Simulation summary

## Ti2Te3 (space group C2/m)
r2SCAN meta-GGA results
elastic constant C11: 80.1 GPa
elastic constant C12: 32.1 GPa
elastic constant C13: 18.4 GPa
elastic constant C22: 100 GPa
elastic constant C23: 27.6 GPa
elastic constant C33: 90.7 GPa

## BaSrPd2Al4 (space group Amm2)
r2SCAN meta-GGA results
elastic constant C44: 21.2 GPa
elastic constant C55: 23.5 GPa
elastic constant C66: 53.8 GPa

## LiBaAlF6 (space group P21/c)
r2SCAN meta-GGA results
elastic constant C11: 106 GPa
elastic constant C12: 44.7 GPa
elastic constant C13: 54.9 GPa
elastic constant C22: 43.9 GPa
elastic constant C23: 16.0 GPa
elastic constant C33: 88.1 GPa

## ZrTa2C (space group Cmmm)
r2SCAN meta-GGA results
elastic constant C44: 2.8 GPa
elastic constant C55: 77.3 GPa
elastic constant C66: 107 GPa

## Y2Ni3CuP4 (space group P-4m2)
r2SCAN meta-GGA results
elastic constant C11: 215 GPa
elastic constant C12: 97.8 GPa
elastic constant C13: 113 GPa
elastic constant C33: 230 GPa
elastic constant C44: 80.8 GPa
elastic constant C66: 49.1 GPa

## CaFeSiO5 (space group C2/c)
r²SCAN+U results
remark: elastically unstable
elastic constant C46: 7.0 GPa

## C14H12CdN8S2 (space group P-1)
r²SCAN+rVV10 results
elastic constant C44: 11.2 GPa
elastic constant C55: 8.3 GPa
elastic constant C66: 7.1 GPa
elastic constant C14: -3.0 GPa
elastic constant C15: 4.2 GPa
elastic constant C16: -1.6 GPa

## La8Co2N (space group C2/m)
r2SCAN meta-GGA results
elastic constant C11: 34.7 GPa
elastic constant C12: 14.7 GPa
elastic constant C13: 21.3 GPa
elastic constant C22: 71.3 GPa
elastic constant C23: 15.4 GPa
elastic constant C33: 34.1 GPa